DFT results

crystal; space group; system; method; calculated VBM–CBM gap [eV]
CaBe4CdAs4; P-3m1; -; DD-r2SCANH with spin-orbit coupling; 0.8
Zr4I5Br3; Pm; spin-unpolarized; HSEsol; 0.7